First-principles data

Task: estimate the PBEsol result for BaCa3Pd(10-10) surface (space group P6_3/mmc) (slab thickness = 21.1 Å).
Answer: workfunction 2.55 eV

Q: What does SCAN+rVV10 give for FeIrGa (space group P-62m)?
A: The near-Fermi-level density of states (DOS, window half-width ≈ 0.4 eV) is 0.467 states/eV per atom, the near-E_F spin polarization is -23.11 % and the maximum local spin moment is 3.195 Bohr magnetons.

Q: What does PBEsol give for Ag4Sn2Se5 (space group R-3m)?
A: The atomic volume is 24.3 Å^3/atom.

Q: What does BEEF-vdW give for a thin (10-10)-oriented layer of Mn3Sn (with a thickness of about 9 Å)?
A: The near-Fermi-level density of states (DOS, window half-width ≈ 0.2 eV) is 1.206 states/eV per atom, the near-E_F spin polarization is 21.12 % and the maximum local spin moment is 2.192 Bohr magnetons.

Q: What does HSE06 give for Ni5PtAl2 (space group I4/mmm)?
A: The computed electronic band gap is 0.00 eV.

Task: estimate the PET-OMat-S (machine-learned potential) result for Zn_Ir^0 in Sc4IrNi2Zn (space group R-3m) (vs. pure elements, 32 atoms/cell).
Answer: formation energy 1.61 eV

Q: What does BLYP give for RhSbO4 (space group P2_1/c) (remark: doubtful: it includes the strain energy of another functional's geometry)?
A: The ΔH_f is -0.89 eV atom⁻¹.

Q: What does HSE06 give for Rh2CoRu5Ni4 (space group Cm) (remark: doubtful: it includes the strain energy of another functional's geometry)?
A: The ΔE_mix vs. Amm2 RhCo3Ni2 and Amm2 RhRu3Ni2 is -103.7 meV atom⁻¹.

Q: What does r²SCAN+SOC give for Nb3W6TaMo2 (space group Immm)?
A: The atomic volume is 16.4 Å^3/atom.

Task: estimate the rVV10 result for v_Te^0 (site 2 of 3) in W2Mo2S5Te3 (space group P3m1) (vs. pure elements, 48 atoms/cell).
Answer: formation energy 1.66 eV

Q: What does r²SCAN+D3(BJ) give for Se substituting for N (site 3 of 4) in Hf5Zr2C3N4 (space group Cm) (1 in 12)?
A: The substitutional energy is 3.73 eV.

Q: What does HSE06 give for vanadium at the tin position in ilmenite cadmium metastannate (space group R-3) (substituted fraction x = 1/8)?
A: The computed E_LUMO − E_HOMO is 1.808 eV, the net spin magnetisation per cell is 1 Bohr magnetons and the maximum local spin moment is 0.858 Bohr magnetons.

Task: estimate the r2SCAN result for Zr_Yb (site 1 of 3) in Yb7Au3 (space group P6_3mc) (substituted fraction x = 1/28) (remark: doubtful).
Answer: near-Fermi-level density of states (DOS, window half-width ≈ 0.4 eV) 5.912 states/eV per atom

Task: estimate the r2SCAN result for B3AlNAsP2 (space group Pm).
Answer: polycrystalline transverse sound velocity 5.971 km s⁻¹ and Debye temperature from elastic constants 850.2 K

Q: What does PBEsol give for Zr3SnO8 (space group Immm)?
A: The ΔH_f is -3.04 eV atom⁻¹.

Q: What does HSE06 give for molybdenum diarsenide (space group C2/m) (remark: doubtful: it includes the strain energy of another functional's geometry)?
A: The ΔH_f is -0.32 eV atom⁻¹.

Q: What does optB88-vdW give for SrCuBiSe3 (space group P2_1/m) (remark: doubtful: it includes the strain energy of another functional's geometry)?
A: The ΔH_f is -0.87 eV atom⁻¹.

Task: estimate the LDA result for Ru_Fe in HfZrFe4 (space group F-43m) (substituted fraction x = 1/16).
Answer: near-Fermi-level density of states (DOS, window half-width ≈ 0.4 eV) 1.171 states/eV per atom, near-E_F spin polarization -17.52 %, net spin magnetisation per cell 19.83 Bohr magnetons and maximum local spin moment 1.497 Bohr magnetons

Task: estimate the HSE06 result for La_Y^0 in LaYInGa (space group P4mm) (supercell of 32 atoms).
Answer: near-Fermi-level density of states (DOS, window half-width ≈ 0.4 eV) 0.444 states/eV per atom

Q: What does SevenNet-l3i5 (machine-learned potential) give for Sc2SeS (space group P6_3/mmc)?
A: The shear modulus (VRH average) is 35.39 GPa, the Hill-averaged Young's modulus is 93.53 GPa, the c11 is 129.1 GPa, the c12 is 68.80 GPa, the c13 is 69.66 GPa and the c33 is 113.3 GPa.

Task: estimate the HSE06 result for Fe_Pt in thallium chloroplatinate (space group Fm-3m) (substituted fraction x = 1/4).
Answer: computed max. energy gap near E_F 2.356 eV, computed E_LUMO − E_HOMO 0.000 eV, net spin magnetisation per cell 4 Bohr magnetons and maximum local spin moment 3.867 Bohr magnetons

Task: estimate the PBEsol result for the (110) surface of ScZr4N5 (space group I4/m) (10.1 Å film).
Answer: surface formation energy 2.46 J/m²

Task: estimate the HSE06 result for the (11-20) surface of CsYMnBr6 (space group P312) (7.0 Å film).
Answer: maximum local spin moment 4.552 Bohr magnetons

Task: estimate the r2SCAN result for Nb8SeS3 (space group I4mm) (remark: doubtful: it includes the strain energy of another functional's geometry).
Answer: ΔH_f -0.74 eV atom⁻¹

Q: What does r2SCAN give for S_I in BaH4O2I2 (space group C2/c) (substituted fraction x = 1/8)?
A: The net spin magnetisation per cell is 1 Bohr magnetons.

Task: estimate the LDA result for Ge3SSeTe(010) surface (space group Cm) (slab thickness = 5.9 Å).
Answer: EA 4.47 eV

Task: estimate the r²SCAN+D3(BJ) result for v_Ti^0 in TiPt3S8 (space group P-3m1) (supercell of 48 atoms).
Answer: mean radial displacement of the defect's first coordination shell (positive outward) 0.006 angstrom and maximum atomic displacement in the host lattice 0.196 angstrom

Q: What does HISS give for La3Cu2Zn(110) surface (space group P4/mmm) (slab thickness = 10.3 Å)?
A: The computed electronic band gap is 0.00 eV.

Task: estimate the rev-vdW-DF2 result for Sc_Zr in Zr3Au3Cu2 (space group P-62m) (substituted fraction x = 1/9).
Answer: near-Fermi-level density of states (DOS, window half-width ≈ 0.4 eV) 0.874 states/eV per atom

Q: What does HSE06 give for As_Se (next to 1 Cd, 1 Mg and 2 Zn) in MgCdZn2Se4 (space group Cm) (substituted fraction x = 1/16) (remark: doubtful: it includes the strain energy of another functional's geometry)?
A: The substitutional energy is 2.84 eV.

Q: What does r2SCAN give for Ba2PbCaSe3S (space group P1)?
A: The atomic volume is 31.3 Å^3/atom.

Task: estimate the HSE06 result for AgGaSeS (space group Pc).
Answer: electron effective mass m* 0.15 m_e